First-principles data

amorphous HfO2 with a surface OH density of 6.7 nm⁻², surface Hf atom (bonded to 6 O, and to N of the adsorbate; 3.1 Å below the adsorbate-free surface's top heavy atom) beside intact adsorbed benzotriazole, θ = 0.84 nm⁻²; r2SCAN on r2SCAN+rVV10 geometries (remark: one small patch, and a learned potential made the glass); Hf Bader charge (ground state) 2.65 e; QTAIM charge of Hf in the presence of the core hole, including the hole's charge 2.80 e
SiMe3(NMe2) adsorbed on bare GaAs(110), not dissociated, surface concentration 0.74E14 cm-2; ωB97M-V//r2SCAN+rVV10 (remark: the same calculation in r2SCAN+rVV10 missed its lab check); energy of adsorption, negative when adsorption is favorable -1.19 eV
ClF3 adsorbed on the bare (0001) facet of Co, coverage 1.19 per nm², reacted: split into Cl (on Co) and 3 × F (on Co), 3 Cl-F bonds opened; vdW-DF2; length of the shortest adsorbate-to-surface Cl-Co bond 2.37 angstrom
adsorbed H atom on C-precovered Mo(110), C precoverage 9.1 × 10¹⁴ cm⁻², simulation cell of 1.75 nm² in the surface plane; RPBE//rev-vdW-DF2 (remark: the same calculation in rev-vdW-DF2 missed its lab check on clean surfaces; the surface itself rearranges; the layer rearranges into a lower form than its reference; may include a further rebuilding of the surface); E_f [reference species: H2(g)] -1.18 eV
C15 Al2Y, single-crystalline, (001) top surface, I ∥ [110], specularity parameter p = 0 at all surfaces; r2SCAN + a Boltzmann size-effect model (remark: not checked against measurements; its bulk resistivity comes from a calculation that missed its lab check); resistivity at 295 K for a film thickness of 5 nm 45.3 μΩ cm; resistivity at 295 K for a film thickness of 10 nm 37.2 μΩ cm; resistivity at 295 K for a film thickness of 20 nm 32.6 μΩ cm
the gas-phase dissociation Mo(NtBu)2Cl → Mo(NtBu)2 + Cl; B2GP-PLYP-D3(BJ)//ωB97X-D3(BJ) (remark: not checked against measurements; spin-contaminated; a ground state's spin is unsure); bond cleavage energy at 0 K 4.81 eV
reaction TaHCl4(g) + e⁻ → TaHCl3⁺(g) + Cl⁻(g) + e⁻; CCSD(T)//ωB97X-D3(BJ) (remark: not checked against measurements); 0 K thermochemical threshold energy 7.77 eV
single gas-phase pair of neutral P and Te atoms, lowest-energy state found, with respect to the isolated atoms; scalar-relativistic MP2 (remark: not checked against measurements); interaction energy at a separation of 1 Å 134.2 eV; interaction energy at a separation of 1.1 Å 90.75 eV; interaction energy at a separation of 1.2 Å 61.62 eV; interaction energy at a separation of 1.3 Å 41.17 eV; interaction energy at a separation of 1.4 Å 26.56 eV; interaction energy at a separation of 1.5 Å 16.22 eV
surface reaction CHCHCHCHCH(ads) + O(ads) → CHCHCHCCH(ads) + OH(ads) on Cu(111); harmonic transition-state theory on rev-vdW-DF2 (remark: this method missed its lab check on barriers); log10 k_fwd (s⁻¹ per site, unit coverages) at 200 °C 1.8; log10 k_fwd (s⁻¹ per site, unit coverages) at 300 °C 3.8; log10 k_fwd (s⁻¹ per site, unit coverages) at 400 °C 5.3; base-10 logarithm of the per-site reverse rate constant in s⁻¹ at 300 °C and unit coverages 1.5
wurtzite ZnO (space group P63mc), zinc-site vanadium, charge +2, spin 1/2, about Cs symmetry, nucleus: O with 1 V at 1.80 Å and 3 Zn at 2.10 to 2.17 Å, 1.8 Å from the atom with the most spin; HSE; ¹⁷O principal hyperfine coupling constant (smallest in magnitude) -7.08 MHz; principal component of A(¹⁷O) with the second-largest magnitude 7.87 MHz; largest-magnitude principal value of the ¹⁷O hyperfine tensor 9.77 MHz; core correction A1c to the ¹⁷O Fermi-contact hyperfine coupling -1.07 MHz
diamond cubic Si (space group Fd-3m), Te on Si's site next to interstitial N, charge +1; r²SCAN (remark: such values missed their lab check; one k-point can split like atoms by about 0.3 eV; the frozen core may make Si's shifts 10 to 20% too large); initial-state Si 2p BE shift vs. pristine bulk (one atom, 1.1 Å from defect center) 0.58 eV; initial-state Si 2p BE shift vs. pristine bulk (one atom, 1.8 Å from defect center) 0.10 eV; initial-state Si 2p BE shift vs. the perfect crystal (avg. of 2 atoms, 2.9 Å from defect center) 0.21 eV; initial-state Si 2p BE shift vs. the perfect crystal (avg. of 2 atoms, 3.4 Å from defect center) 0.08 eV; initial-state Si 2p BE shift vs. the perfect crystal (avg. of 2 atoms, 3.6 Å from defect center) 0.93 eV; initial-state Si 2p BE shift vs. pristine bulk (one atom, 3.9 Å from defect center) 0.22 eV
CH3C(CH2)NCHCNC adsorbed on δ-Ni2Si(100) (b < a < c setting) with Ni termination; optB88-vdW//rev-vdW-DF2 (remark: the same calculation in rev-vdW-DF2 missed its lab check); ΔE_form with CH4, NH3 and H2 gases as the energy reference 7.88 eV
beta-Si3N4 (space group P63/m), Al(Si), charge 0, spin 1/2, about Cs symmetry, nucleus: Si with 4 N at 1.72 to 1.74 Å, 4.31 Å from the atom with the most spin, mean of 2 alike; HSE; integrated spin magnetization in the atom's Voronoi volume 0.000 electrons
wurtzite-type Al0.75Sc0.25N with yttrium substituted on 2.08% of the cation sites, 0 GPa, one Al35Sc12YN48 quasirandom supercell, lowest of the unconstrained ferroelectric switching paths found, 48 formula units; r2SCAN+rVV10 (remark: not checked against measurements); polarization reversal barrier 73.8 meV per formula unit
CH2NH adsorbate on Ru(10-11); detailed balance with unit sticking on RPBE//rev-vdW-DF2 (remark: the same calculation in rev-vdW-DF2 missed its lab check on binding energies); log10 k_des (s⁻¹) at 200 °C 2.5; log10 k_des (s⁻¹) at 300 °C 5.2; log10 k_des (s⁻¹) at 400 °C 7.0
the gas-phase reaction HfCpCl3 + SiH3OH → Hf(OSiH3)CpCl2 + HCl, second reactant: a molecular model of a lone silanol, in its smallest model; surface modeled: silica; PW6B95-D3(BJ)//ωB97X-D3(BJ) (remark: not checked against measurements); enthalpic barrier at 298 K from infinitely separated reactants along the singlet reaction path 7.3 kJ mol⁻¹
gas-phase dissociative ionization e⁻ + GaH3(OMe2) → GaH3⁺ (as loosely held pieces) + Me2O + 2 e⁻; r2SCAN-D4//ωB97X-D3(BJ) (remark: not checked against measurements); 0 K thermochemical threshold energy 10.83 eV
BH3 adsorbed on Ir(111), with a quarter layer of O in fcc hollows (2×2), coverage 0.98 per nm², intact; r2SCAN+rVV10 (remark: not checked against measurements; counts from the monomer, though the vapour can be largely dimers; at best metastable, as a reacted form is lower in r2SCAN+rVV10); energy of adsorption, negative when adsorption is favorable -1.90 eV
near-interface Ge dangling bond with three Ge back-bonds at HfO2/Ge(001), 0.4 Å into the germanium from its upper (001) interface with HfO2 (interface 1); r²SCAN (remark: one site in one model; a nearby site is lower; a lower state of another sort isn't counted; the same calculation in HSE06 failed its lab check on Si and SiC); U_eff = E(q+1) + E(q−1) − 2E(q) at q = 0 0.45 eV
amorphous In-Ga-Zn oxide (In:Ga:Zn = 3:1:1), O atom (bonded to 2 Ga and 1 Zn at 1.85 to 1.95 Å), defect-free, quenched sample 4; r2SCAN with semicore states (remark: such values missed their lab check; a learned potential made the glass); ¹⁷O quadrupole coupling constant (C_Q) 4.19 MHz
cyclo[CH(O)CHCH2CHCHCH] surface species on rhodium (211); rev-vdW-DF2 (remark: this method missed its lab check); ΔE_form with H2O, CH4 and H2 gases as the energy reference 5.12 eV
alpha-quartz SiO2 (space group P3221), Al on Si's site next to Ga on Si's site, charge -1, C1 symmetry; RPBE at r2SCAN's lattice; interatomic distance d_Al–O from the defect Al, averaged over 3 adjacent O atoms 1.731 angstrom
tetragonal (P42/nmc) Hf0.5Zr0.5O2, clamped to the polar phase's (001) plane at -2% biaxial strain, in its own lowest orientation, one quasi-random Hf16Zr16O64 cell; LDA (remark: the same calculation in r2SCAN+rVV10 missed its lab check; functionals disagree widely); one third of the trace of the static dielectric tensor at fixed strain 44.5; total (electronic + ionic) out-of-plane dielectric constant at fixed strain, with the fourfold axis normal to the film 18.8; ε_min^S (static, smallest principal value) 18.8; middle principal static relative permittivity at fixed strain 50.2; largest principal static dielectric constant at fixed strain 64.6
an isolated pair of neutral Mo and Sb atoms, lowest electronic state found, head-on collision, by centre-of-mass energy; scalar-relativistic Hartree-Fock (remark: not checked against measurements); classical turning point at 1 eV 2.323 angstrom; classical turning point at 3 eV 2.131 angstrom; classical turning point at 10 eV 1.853 angstrom; classical turning point at 30 eV 1.563 angstrom; classical turning point at 100 eV 1.243 angstrom; classical turning point at 300 eV 0.959 angstrom
TiSi2 (space group Cmcm), interstitial F; PBEsol + defect scattering theory (remark: not checked against measurements); direction-averaged residual resistivity per atomic percent in the dilute limit 43.0 μΩ cm per at.%
a free-standing (100) film of 6 cation layers cut from monoclinic (P21/c) ZrO2, 1×2 cell, bare; one-shot HSE06 on r2SCAN+rVV10 orbitals and geometries (remark: this method missed its lab check; the k-mesh can miss a band edge); ionization energy from the bulk VBM averaged over both surfaces 8.51 eV
polar orthorhombic (Pca21) Hf0.5Zr0.5O2 with uncompensated vacancies on 1.56% of the O sites, (001) film at +2% biaxial strain, one quasi-random Hf16Zr16O63 cell, single domain, axis 1 the long one and 3 along the polarization as counted from fluorite; r2SCAN+rVV10; clamped-ion term e33^(0) 0.60 C/m²; internal-strain term of e33 -2.92 C/m²; clamped-ion elastic stiffness constant c33 412 GPa
AlN (space group P63mc), In on Al's site at the threading mixed (a+c) dislocation, Burgers vector 1/3⟨11-23⟩, line along [0001], glide plane (1-100), lowest core structure found, one defect per 10.0 Å of line; r²SCAN (remark: not checked against measurements); (0/-1) transition level above the bulk valence band maximum for the defect at the dislocation core 3.02 eV; (-1/-2) transition level above the bulk valence band maximum for the defect at the dislocation core 3.05 eV
gas-phase reaction Ru(vtms)(CO)4 → Ru(vtms)(CO)3 + CO, vtms: vinyltrimethylsilane; a collision-limit estimate on PBE0-D3(BJ) (remark: not checked against measurements); log₁₀ of the upper-bound high-pressure-limit rate coefficient in s⁻¹ at 200 °C 3.0; log₁₀ of the upper-bound high-pressure-limit rate coefficient in s⁻¹ at 300 °C 5.5; log₁₀ of the upper-bound high-pressure-limit rate coefficient in s⁻¹ at 400 °C 7.3
tetragonal (P42/nmc) HfO2 with Ba on 3.12% of the cation sites and compensating vacancies on 1.56% of the O sites, clamped to the polar phase's (001) plane at -1% biaxial strain, in its own lowest orientation, one quasi-random Hf31BaO63 cell; LDA (remark: not checked against measurements; the tetragonal cell is distorted, and is tetragonal only on average); average high-frequency dielectric constant ε∞ 5.17
one Nb atom on free-standing monolayer 1H-MoS2 with a vacancy of one Mo and all its six S neighbours, where it lands; r2SCAN+rVV10; net Bader charge of Nb 1.15 e; Hirshfeld magnetic moment of Nb 0.12 Bohr magnetons; total magnetization 1 Bohr magnetons; r_min(Nb–S) 2.47 angstrom; r_min(Nb–Mo) 2.88 angstrom
OH-terminated amorphous Al2O3 (7.2 OH nm⁻²), reaction [C4H9O3P]H* + HfCl4 → [C4H9O3P]HfCl3* + HCl at a full inhibitor layer of butylphosphonic acid (bound by BuPO3H2 + OH* → PC4H10O3* + H2O; 5.4 per nm²), less one molecule per cell,, supercell area 1.11 nm², p_gas = 10 Pa; transition-state theory on r2SCAN+rVV10 (remark: not checked against measurements; a chelated product may be lower; one patch of a glass that a learned potential made; the reference layer relaxed to a lower form; the slab has a lower form; with estimated vibrations); log₁₀ of the net reaction rate per surface site (s⁻¹) at 150 °C, side reactions ignored 2.0; log₁₀ of the net reaction rate per surface site (s⁻¹) at 250 °C, side reactions ignored 1.5; log₁₀ of the net reaction rate per surface site (s⁻¹) at 350 °C, side reactions ignored 1.2